Simulation summary

bare alpha-Al2O3 (0001), surface O atom (bonded to 2 Al, and to Si of the adsorbate; 0.3 Å above the adsorbate-free surface's top heavy atom) beside reacted SiH3(NEt2) (split into C4H12NSi (on Al and O) and H (on Al)), adsorbate coverage of 0.73 per nm²
functional: r2SCAN+rVV10
remark: other products may be lower
shortest bond length O-Al: 1.92 Å
longest bond length O-Al: 1.96 Å
bond length O-Si (to the adsorbate): 1.69 Å